Calculated properties

| formula | space group | case | functional | remark | result | measured |
|---|---|---|---|---|---|---|
| tetragonal LiZn2AlO4 | I-42m | - | HSE | - | theoretical widest gap in the density of states around EF 4.351 eV; theoretical E_gap (HOMO-LUMO) 4.351 eV | - |
| rhombohedral NaScIn2Cl6 | R3 | neutral In_i, calculated in a cell of 30 atoms | DD-RSH-CAM | doubtful: the run may have ended in a false, metastable or unconverged electronic or spin state | theoretical widest gap in the density of states around EF 1.576 eV; theoretical E_gap (HOMO-LUMO) 0.000 eV; total magnetization of the cell 0.500 μB; maximum local spin moment 0.069 μB | - |
| ScRhTe | F-43m | - | HSE | - | theoretical widest gap in the density of states around EF 1.088 eV; theoretical E_gap (HOMO-LUMO) 1.088 eV | - |
| monoclinic Ga3Al4BN8 | Cm | In_Ga (site 2 of 2), substitution level 1/12 | HSE | - | theoretical widest gap in the density of states around EF 4.150 eV; theoretical E_gap (HOMO-LUMO) 4.150 eV | - |
| monoclinic MgCd3Sn2O6 | Pm | Ge_Sn (site 2 of 2), substitution level 1/8 | HSE06+D3(BJ) | - | theoretical widest gap in the density of states around EF 1.575 eV; theoretical E_gap (HOMO-LUMO) 1.575 eV | - |
| CaSc2O4 | I41/amd | S substituting for O, 1 in 16 | PBE0 | - | theoretical widest gap in the density of states around EF 5.299 eV; theoretical E_gap (HOMO-LUMO) 5.299 eV | - |
| tetragonal BaMg2Bi2 | I4/mmm | neutral V_Mg, calculated in a cell of 45 atoms | HSE | - | theoretical widest gap in the density of states around EF 0.403 eV | - |
| double perovskite Ca2OsInO6 | - | Al_In, substitution level 1/4 | HSE | not the ground state | theoretical widest gap in the density of states around EF 2.007 eV; theoretical E_gap (HOMO-LUMO) 2.007 eV; maximum local spin moment 1.667 μB | - |
| rock-salt BaO | Fm-3m | - | r²SCAN+D3(BJ)-ATM | - | theoretical widest gap in the density of states around EF 2.347 eV; theoretical E_gap (HOMO-LUMO) 2.347 eV | band gap 4.2 eV (single crystal) |
| monoclinic Pb3Se2Te | P2/m | neutral V_Se (site 3 of 3), calculated in a cell of 24 atoms | HSE | - | theoretical widest gap in the density of states around EF 0.549 eV; theoretical E_gap (HOMO-LUMO) 0.000 eV | - |
| HfAt4 | P-1 | - | HISS | - | theoretical widest gap in the density of states around EF 2.737 eV; theoretical E_gap (HOMO-LUMO) 2.737 eV | - |
| trigonal ZrSn4S7Se3 | P3m1 | As_Se (site 1 of 3), substitution level 1/9 | r²SCAN | doubtful: the moment doesn't fit the electron count, so bands are partly filled on this k-mesh | theoretical widest gap in the density of states around EF 0.238 eV; theoretical E_gap (HOMO-LUMO) 0.000 eV | - |